Computed values

GGA-PBEsol gives trigonal ScRu₃Al₂ (P-3m1, #164) a B0 of 194 GPa.

r2SCAN meta-GGA predicts that a (100)-oriented surface of tetragonal ZnIn₂Te₄ (I-4, #82) has a surface energy of 0.38 J m⁻².

a fit to the RPA's screening (on r2SCAN's bands) predicts that tetragonal CuAl₃As₂Te₂ (P-4m2, #115) has an inverse screening length of 1.18 Å⁻¹.

r2SCAN meta-GGA gives the (131) surface of Mg2SiO4 (Cmc21) a surface energy of 0.93 J m⁻².

Boltzmann equation in r2SCAN+U predicts that rhombohedral CdNi₂TeO₆ (R3, #146) has an off-diagonal share of the phonon thermal conductivity at 300 K in an r2SCAN+U BTE calculation of 3.03 % and an average phonon linewidth-to-frequency ratio at 300 K from the Boltzmann transport equation with r2SCAN+U of 1.76 %.

derived from AMSET without the carriers' screening of phonons (r2SCAN's bands fitted to HSE06's, with spin-orbit coupling), and from the phonons' Boltzmann equation (r2SCAN) predicts that monoclinic SnW₂O₈ (P2/c, #13) has a dimensionless figure of merit at 900 K, optimised over electron concentration, with the phonon thermal conductivity scaled from 300 K of 0.056.

r2SCAN meta-GGA predicts that cubic KBaTa₂O₆ (Fm-3m, #225) has a calculated band gap of 0.00 eV.

r2SCAN meta-GGA predicts that tetragonal MnZn₈ (I4/mmm, #139) has a net magnetization of 0.00 μB per atom.

r2SCAN+rVV10 gives tetragonal Hg₂SnS₄ (I-42m, #121) a ΔHf of -0.30 eV atom⁻¹.

AMSET without the carriers' screening of phonons (r2SCAN's bands fitted to HSE06's, with spin-orbit coupling) gives Na3SbO4 (P2/c) a Fröhlich scattering fraction for electrons in the impurity-free crystal at 900 K of 99 %, a ratio of the maximum n-type power factor along the best axis to the worst-axis power factor at the same carrier concentration (AMSET, 900 K) of 1.3, an AMSET power factor at 900 K and optimal electron doping along the most favourable axis of 1.9 μW/(cm K²), an electron conductivity σn at 900 K (10¹⁹ electrons/cm³, AMSET) of 8 S/cm and an AMSET carrier mobility at an n-type doping level of 10¹⁹ cm⁻³ and T = 900 K of 5 cm² V⁻¹ s⁻¹.

ensemble Monte Carlo (on r2SCAN's valleys corrected by HSE06, with an input set by hand) predicts that InSiS3 (R-3) (bands: hse06, direction: fastest, kelvin: 300, field: 100, length: 50, mass: 0.325) (remark: with an input chosen by hand) has an average electron transit velocity for the first 50 nm traveled in a 100 kV/cm field of 0.891 10⁷ cm/s and an electron drift mobility in the field direction from Monte Carlo simulation of 130 cm² V⁻¹ s⁻¹.

r2SCAN meta-GGA predicts that Mn4PdS8 (C2/m) has a volume of 17.9 Å^3/atom.

r2SCAN+rVV10 gives orthorhombic NaBiO₃ (Pnma, #62) a pressure derivative of the average refractive index (dn/dP) of -17.01 10⁻³ per GPa, a maximum stress-optic constant C of 6.80 per TPa, a maximum M2 (longitudinal acoustic mode) of 23.39 10⁻¹⁵ s³/kg and a largest Brillouin scattering figure of merit n⁷p²/ρv of 1444.8 10⁻⁹ m² s/kg.

HSEsol predicts that orthorhombic CsSmCdTe₃ (Cmcm, #63) has a ΔHf of -1.28 eV atom⁻¹.

r2SCAN+rVV10 predicts that orthorhombic Sc₂TeS₂ (Immm, #71) has a net magnetization of 0.00 μB per atom.

r2SCAN+rVV10 predicts that a (103)-oriented surface of tetragonal Hf₄AlSi (I422, #97) has a surface energy of 2.59 J m⁻².